Calculated properties

DFT-PBEsol gives SnSi2 in #119 (at 6 GPa) (remark: without LO-TO splitting) a highest zone-center phonon frequency of 479 cm-1.